DD-RSH-CAM run on B-Ta2O5 (C2/c), arsenic replacing oxygen, 8f Wyckoff site, 2 Ta neighbours, mean distance 1.92 Å finished: nearest-neighbour As–O distance, charge state +7 = 1.77 Å, off-centre displacement of the As atom at charge +7 = 2.14 Å
HSE06 run on rhombohedral LaAlO3 (R-3c), arsenic replacing lanthanum finished: nearest-neighbour As–O distance, charge state -2 = 1.97 Å, off-centre displacement of the As atom at charge -2 = 0.69 Å